DFT results

Task: estimate the r²SCAN+rVV10 result for bcc antimony.
Answer: interband ε2 (3 eV) 7.8 and interband ε2 (5 eV) 4.0

Q: What does r2SCAN give for ScPdAg (Cmcm, #63)?
A: The mean interband ε2 from 800 to 2500 nm is 31.

Task: estimate the r²SCAN+rVV10 result for CsCu3S2 (P-3m1).
Answer: bulk over shear modulus 2.04, longitudinal sound speed 2.93 km/s, transverse sound speed 1.60 km/s, mean sound speed 1.78 km/s, Debye temperature 178 K and minimum lattice thermal conductivity 0.39 W/(m K)

Q: What does r2SCAN give for TiCoIrZn (F-43m)?
A: The largest spin moment within a sphere is 1.14 μB.

Task: estimate the r²SCAN+rVV10 result for Mn$_2$IrS$_6$ (P$\bar{1}$, #2).
Answer: volume 18.6 Å³ per atom

Task: estimate the r2SCAN result for Ge2As2O7 (P-1).
Answer: hole mass (at 5° from b) 21 m_e and hole mass (at 4° from c) 42 m_e

Q: What does r2SCAN give for MnRh6Pd (P4/mmm)?
A: The mean Bader charge (Mn) is 0.92 e, the mean Bader charge (Rh) is -0.14 e and the mean Bader charge (Pd) is -0.06 e.

Task: estimate the r2SCAN result for Cs$_2$B$_{12}$H$_{12}$ (cesium dodecahydro-closo-dodecaborate) (Fm$\bar{3}$, #202).
Answer: mean electron effective mass 0.57 electron masses

Q: What does r2SCAN give for TlTaV$_2$O$_8$ (Pnma, #62)?
A: The mean electron effective mass is 2.60 electron masses.

Task: estimate the HSE06 result for Cs$_2$Ca$_2$NpS$_6$ (C2/m, #12).
Answer: calculated band gap 1.87 eV

Q: What does r²SCAN+rVV10 shifted to the HSE06 gap give for Cs3AuI2 (Immm)?
A: The refractive index at long wavelengths is 1.83, the electronic permittivity is 3.33, the refractive index at 589 nm is 1.90, the birefringence at long wavelengths is 0.002, the birefringence at 589 nm is 0.006 and the Abbe number is 15.

Task: estimate the r²SCAN+rVV10 result for CaAgScTe3 (P2_1/m, no. 11).
Answer: shear modulus 19.1 GPa, Young's modulus 50.2 GPa, Poisson ratio 0.31, density 5.76 g/cm³, hydrostatic bulk modulus 43.7 GPa and universal anisotropy index 2.1

Task: estimate the r2SCAN result for Mg$_6$Au$_2$Al (Immm, #71).
Answer: plasma frequency 4.09 eV, rms Fermi velocity 6.60 ×10⁵ m/s, resistivity times mean free path 21.0 ×10⁻¹⁶ Ω m², lowest plasma frequency 3.29 eV, highest plasma frequency 4.55 eV and resistivity times mean free path along best axis 18.0 ×10⁻¹⁶ Ω m²

Q: What does r2SCAN give for Hf2ON2 (P21/m)?
A: The distance to the next valence band is 0.21 eV.

Task: estimate the r2SCAN result for Ba$_2$OF$_2$ (Ibam, #72).
Answer: electron mass (along b) 0.55 m_e, electron mass (along a) 0.57 m_e and electron mass (along c) 0.65 m_e

Task: estimate the r2SCAN result for YPtP (P63/mmc).
Answer: unscreened plasma energy of free electrons 3.94 eV, least unscreened plasma energy over polarisations 3.09 eV, lowest plasmon 17.06 eV, sunlight absorbed by an opaque piece 53 %, daylight through a 10 nm film 47 % and width of hyperbolic range 0.00 eV